Computed values

Task: estimate the r2SCAN meta-GGA result for N diffusing interstitially in W (wolfram) (Im3̄m, cubic) (at the highest-energy saddle point for 3D diffusion, N coordinated by 4 W).
Answer: Bader charge of N -1.49 e and Bader volume of N 8.3 Å³

Task: estimate the detailed balance with unit sticking on rev-vdW-DF2 result for AlHCl2 adsorbed on Al/Ni-terminated NiAl(110) (remark: this method missed its lab check on binding energies).
Answer: log10 of the desorption rate constant in s⁻¹ (200 °C) -3.0, log10 of the desorption rate constant in s⁻¹ (300 °C) 0.4 and log10 of the desorption rate constant in s⁻¹ (400 °C) 2.8

Q: What does PBEsol (partly with r²SCAN force constants) + T-matrix and Boltzmann transport give for Mg at the In position in wurtzite indium mononitride (P6₃mc, hexagonal) (-1 charge state, 1 × 10²⁰ defects per cm³, excluding scattering by free carriers, isotropic average) (remark: the same calculation in r2SCAN missed its lab check on dopants that give free carriers; the defect's scattering is probably a little low; the host's gap nearly or wholly closes in this functional)?
A: The lattice thermal conductivity at 300 K (free paths limited by boundaries to 20 nm) is 9.67 W/(m K), the lattice thermal conductivity at 300 K (free paths limited by boundaries to 100 nm) is 21.4 W/(m K) and the lattice thermal conductivity at 300 K (free paths limited by boundaries to 1000 nm) is 41.6 W/(m K).

Task: estimate the ωB97M-V with measured sublimation enthalpies result for the reaction RuOF4(g) + SiH(CH3)3(g) → Ru(s) + SiF4(g) + CO(g) + 2 H2(g) + 2 CH3(g) (remark: this method missed its lab check).
Answer: reaction enthalpy at 298 K -5.56 eV